Computed values

B on Si's site next to C on Si's site in beta-Si3N4 [P63/m] (net spin 1 μB at charge 0 and 0 μB at charge -1, in a metastable form at charge -1) was studied in r²SCAN + one-dimensional multiphonon theory with HSE06 coupling (remark: the pair isn't bound at some charges; from an extrapolated curve; near or past the s-wave limit, so it only shows fast capture; such values missed their lab check badly, and real capture can be far faster), where its direct multiphonon capture cross-section at 300 K (hole capture at charge -1) equals 1.5e-13 cm².
Within HISS + one-dimensional multiphonon theory with HSE06 coupling, N(O) in rhombohedral perovskite LAO (net spin 1 μB at charge 0 and 0 μB at charge -1) (remark: from an extrapolated curve; other routes probably dominate; such values missed their lab check badly, and real capture can be far faster) is found to have a direct multiphonon capture cross-section at 300 K (hole capture at charge -1) of 2.1e-20 cm².
The N(O)-V(O) complex in bixbyite indium(III) oxide [Ia3̄] (net spin 1 μB at charge +2 and 0 μB at charge +1, in a metastable form at charge +2) was studied in HISS + one-dimensional multiphonon theory with HSE06 coupling (remark: one charge is never the lowest (negative U); the host also self-traps holes; the repulsion is overstated; such values missed their lab check badly, and real capture can be far faster), where its direct multiphonon capture cross-section at 300 K (hole capture at charge +1) equals 5.9e-20 cm².
Ta(Hf) in HZO [Pc] (net spin 0 μB at charge +1 and 1 μB at charge 0) was studied in r²SCAN + one-dimensional multiphonon theory with HSE06 coupling (remark: from an extrapolated curve; near or past the s-wave limit, so it only shows fast capture; such values missed their lab check badly, and real capture can be far faster), where its direct multiphonon capture cross-section at 300 K (electron capture at charge +1) equals 1.9e-13 cm².
Within HSE06 + one-dimensional multiphonon theory, the C(Al)-V(O) complex in sapphire (aluminum oxide) (net spin 1 μB at charge +2 and 0 μB at charge +1) (remark: one charge is never the lowest (negative U); a lower electronic state was found; one vibration describes it poorly; such values missed their lab check badly, and real capture can be far faster) is found to have a direct multiphonon capture cross-section at 300 K (hole capture at charge +1) of 8.9e-19 cm², a direct multiphonon capture cross-section at 150 K (hole capture at charge +1) of 1.2e-19 cm², a direct multiphonon capture cross-section at 450 K (hole capture at charge +1) of 2.2e-18 cm², a direct multiphonon capture coefficient at 300 K (hole capture at charge +1) of 7.1e-12 cm³/s and an activation energy of the capture cross-section near 300 K (hole capture at charge +1) of 0.06 eV.
Hf(Al) in 2H-aluminum nitride (net spin 1 μB at charge 0 and 2 μB at charge -1) was studied in r²SCAN + one-dimensional multiphonon theory with HSE06 coupling (remark: the spin is unsure; such values missed their lab check badly, and real capture can be far faster), where its direct multiphonon capture cross-section at 300 K (electron capture at charge 0) equals 2.6e-18 cm².
Within HSE06 + one-dimensional multiphonon theory, Mg on Si's site next to interstitial F in 4H-SiC [P63mc] (on the hexagonal site of Si, net spin 1 μB at charge -2 and 0 μB at charge -3) (remark: one charge is never the lowest (negative U); the pair isn't bound at some charges; such values missed their lab check badly, and real capture can be far faster) is found to have a direct multiphonon capture cross-section at 300 K (electron capture at charge -2) of 1.5e-20 cm², a direct multiphonon capture cross-section at 150 K (electron capture at charge -2) of 1.1e-21 cm², a direct multiphonon capture cross-section at 450 K (electron capture at charge -2) of 5e-20 cm², a direct multiphonon capture coefficient at 300 K (electron capture at charge -2) of 2.9e-13 cm³/s and an activation energy of the capture cross-section near 300 K (electron capture at charge -2) of 0.09 eV.
Within DD-r²SCAN + one-dimensional multiphonon theory with HSE06 coupling, Cd(Ge) in tetragonal germania (net spin 1 μB at charge -1 and 0 μB at charge -2) (remark: from an extrapolated curve; other routes probably dominate; such values missed their lab check badly, and real capture can be far faster) is found to have a direct multiphonon capture cross-section at 300 K (hole capture at charge -2) of 5.4e-23 cm².
Within DD-r²SCAN + one-dimensional multiphonon theory with HSE06 coupling, the F(O)-Lu(Hf) complex in monoclinic hafnia [P2₁/c] (on the O site with 3 Hf neighbours at a mean 2.08 Å, net spin 1 μB at charge +1 and 0 μB at charge 0) (remark: the host also self-traps holes; from an extrapolated curve; near or past the s-wave limit, so it only shows fast capture; such values missed their lab check badly, and real capture can be far faster) is found to have a direct multiphonon capture cross-section at 300 K (hole capture at charge 0) of 1.6e-14 cm².
Within HISS + one-dimensional multiphonon theory with HSE06 coupling, Zr on Si's site next to a vacancy of Si in α-quartz SiO2 [P3221] (net spin 0 μB at charge 0 and 1 μB at charge -1) (remark: a lower electronic state was found; the carrier changes its orbital on the way; one vibration describes it poorly; near or past the s-wave limit, so it only shows fast capture; such values missed their lab check badly, and real capture can be far faster) is found to have a direct multiphonon capture cross-section at 300 K (hole capture at charge -1) of 7e-12 cm².
Within HSE06 + one-dimensional multiphonon theory, Pt on Si's site next to S on Si's site in diamond cubic Si [Fd-3m] (net spin 1 μB at charge +1 and 2 μB at charge 0) (remark: the spin is unsure; the carrier changes its orbital on the way; from an extrapolated curve; other routes probably dominate; such values missed their lab check badly, and real capture can be far faster) is found to have a direct multiphonon capture cross-section at 300 K (hole capture at charge 0) of 4.1e-22 cm², a direct multiphonon capture cross-section at 450 K (hole capture at charge 0) of 2e-20 cm², a direct multiphonon capture coefficient at 300 K (hole capture at charge 0) of 6.3e-15 cm³/s and an activation energy of the capture cross-section near 300 K (hole capture at charge 0) of 0.25 eV.
Within r²SCAN + one-dimensional multiphonon theory with HSE06 coupling, the W(In)-V(Ga) complex in IGZO [P2/m] (with its cations ordered, on the In site with 6 O neighbours at a mean 2.19 Å, net spin 1 μB at charge +1 and 0 μB at charge 0, in a metastable form at charge +1) (remark: the same atoms are lower as another defect; near or past the s-wave limit, so it only shows fast capture; such values missed their lab check badly, and real capture can be far faster) is found to have a direct multiphonon capture cross-section at 300 K (hole capture at charge 0) of 7.4e-15 cm².
Within DD-r²SCAN + one-dimensional multiphonon theory with HSE06 coupling, B(N) in boron nitride [F4̄3m] (net spin 0 μB at charge +2 and 1 μB at charge +1) (remark: a lower electronic state was found; the spin is unsure; such values missed their lab check badly, and real capture can be far faster) is found to have a direct multiphonon capture cross-section at 300 K (hole capture at charge +1) of 1.3e-17 cm².
Within HISS + one-dimensional multiphonon theory with HSE06 coupling, Au(Zr) in monoclinic zirconium dioxide (net spin 0 μB at charge -1 and 1 μB at charge -2) (remark: depends on where the coupling is taken; such values missed their lab check badly, and real capture can be far faster) is found to have a direct multiphonon capture cross-section at 300 K (electron capture at charge -1) of 4.7e-19 cm².
Within DD-r²SCAN + one-dimensional multiphonon theory with HSE06 coupling, the Al(Ga)-V(Ga) complex in wurtzite gallium nitride [P6₃mc] (net spin 2 μB at charge -1 and 1 μB at charge -2) (remark: from an extrapolated curve; such values missed their lab check badly, and real capture can be far faster) is found to have a direct multiphonon capture cross-section at 300 K (electron capture at charge -1) of 5.4e-22 cm².
Fe on Ti's site in rutile TiO2 [P42/mnm] (net spin 4 μB at charge +2 and 3 μB at charge +1) was studied in HISS + one-dimensional multiphonon theory with HSE06 coupling (remark: one charge is never the lowest (negative U); the spin is unsure; a lower electronic state was found; the carrier changes its orbital on the way; depends on the cell's size; the host also self-traps holes; from an extrapolated curve; near or past the s-wave limit, so it only shows fast capture; such values missed their lab check badly, and real capture can be far faster), where its direct multiphonon capture cross-section at 300 K (hole capture at charge +1) equals 9.4e-14 cm².
Within r²SCAN + one-dimensional multiphonon theory with HSE06 coupling, Pt(Mg) in rock-salt magnesium oxide (net spin 2 μB at charge 0 and 1 μB at charge -1) (remark: from an extrapolated curve; such values missed their lab check badly, and real capture can be far faster) is found to have a direct multiphonon capture cross-section at 300 K (electron capture at charge 0) of 2e-14 cm².
Bi(Sn) in rutile tin dioxide [P4₂/mnm] (net spin 1 μB at charge 0 and 0 μB at charge -1) was studied in HSE06 + one-dimensional multiphonon theory (remark: such values missed their lab check badly, and real capture can be far faster), where its direct multiphonon capture cross-section at 300 K (electron capture at charge 0) equals 3.4e-14 cm², its direct multiphonon capture cross-section at 150 K (electron capture at charge 0) equals 4e-14 cm², its direct multiphonon capture cross-section at 450 K (electron capture at charge 0) equals 3.2e-14 cm², its direct multiphonon capture coefficient at 300 K (electron capture at charge 0) equals 8.2e-07 cm³/s and its activation energy of the capture cross-section near 300 K (electron capture at charge 0) equals 0.00 eV.
Within DD-r²SCAN + one-dimensional multiphonon theory with HSE06 coupling, Fe(Ga) in cubic gallium arsenide (net spin 5 μB at charge 0 and 4 μB at charge -1) (remark: other routes probably dominate; such values missed their lab check badly, and real capture can be far faster) is found to have a direct multiphonon capture cross-section at 300 K (hole capture at charge -1) of 6.8e-23 cm².
Within HISS + one-dimensional multiphonon theory with HSE06 coupling, Cu(Ga) in zinc-blende gallium phosphide (net spin 1 μB at charge -1 and 0 μB at charge -2) (remark: from an extrapolated curve; other routes probably dominate; such values missed their lab check badly, and real capture can be far faster) is found to have a direct multiphonon capture cross-section at 300 K (hole capture at charge -2) of 1.9e-23 cm².
As on C's site next to interstitial H in C [Fd-3m] (net spin 0 μB at charge +2 and 1 μB at charge +1) was studied in HISS + one-dimensional multiphonon theory with HSE06 coupling (remark: the pair isn't bound at some charges; from an extrapolated curve; other routes probably dominate; such values missed their lab check badly, and real capture can be far faster), where its direct multiphonon capture cross-section at 300 K (electron capture at charge +2) equals 6.8e-19 cm².
Sb(In) in zinc-blende indium phosphide (net spin 1 μB at charge +1 and 0 μB at charge 0) was studied in DD-r²SCAN + one-dimensional multiphonon theory with HSE06 coupling (remark: such values missed their lab check badly, and real capture can be far faster), where its direct multiphonon capture cross-section at 300 K (electron capture at charge +1) equals 2.8e-13 cm².
Pb(Zn) in wurtzite zinc oxide [P6₃mc] (net spin 0 μB at charge +2 and 1 μB at charge +1) was studied in HSE06 + one-dimensional multiphonon theory (remark: from an extrapolated curve; near or past the s-wave limit, so it only shows fast capture; such values missed their lab check badly, and real capture can be far faster), where its direct multiphonon capture cross-section at 300 K (electron capture at charge +2) equals 2e-13 cm², its direct multiphonon capture cross-section at 150 K (electron capture at charge +2) equals 2.2e-13 cm², its direct multiphonon capture cross-section at 450 K (electron capture at charge +2) equals 2.3e-13 cm², its direct multiphonon capture coefficient at 300 K (electron capture at charge +2) equals 4.6e-06 cm³/s and its activation energy of the capture cross-section near 300 K (electron capture at charge +2) equals 0.01 eV.
P(Si) in zircon-type ZrSiO₄ (net spin 1 μB at charge 0 and 0 μB at charge -1, in a metastable form at charge 0) was studied in HISS + one-dimensional multiphonon theory with HSE06 coupling (remark: one charge is never the lowest (negative U); it has rearranged away from the named sites; a lower electronic state was found; one vibration describes it poorly; near or past the s-wave limit, so it only shows fast capture; such values missed their lab check badly, and real capture can be far faster), where its direct multiphonon capture cross-section at 300 K (electron capture at charge 0) equals 2.1e-14 cm².
Within DD-r²SCAN + one-dimensional multiphonon theory with HSE06 coupling, the Mg(Ga)-V(Ga) complex in β-gallium(III) oxide [C2/m] (on the Ga site with 4 O neighbours at a mean 1.84 Å and the Ga site with 6 O neighbours at a mean 2.00 Å, net spin 2 μB at charge -2 and 1 μB at charge -3, in a metastable form at charge -2) (remark: the pair isn't bound at some charges; an unsure charge correction; the host also self-traps holes; its two charges lie on unlike sites; from an extrapolated curve; other routes probably dominate; such values missed their lab check badly, and real capture can be far faster) is found to have a direct multiphonon capture cross-section at 300 K (hole capture at charge -3) of 2.1e-16 cm².